| formula | method | log10 kf(200 °C) in s⁻¹ | log10 kf(300 °C) in s⁻¹ | log10 kf(400 °C) in s⁻¹ | log10 of the backward rate constant in site⁻¹ s⁻¹ at 300 °C and unit coverages | log10 of the reaction probability per gas-surface collision at 300 °C |
|---|---|---|---|---|---|---|
| surface step Al(C₂H₅)Cl₂* → AlCl₂* + C₂H₅* on aluminum/copper-terminated θ-CuAl₂(101) | harmonic transition-state theory on RPBE//rev-vdW-DF2 | 3.7 | 5.3 | 6.4 | 5.7 | -7.8 |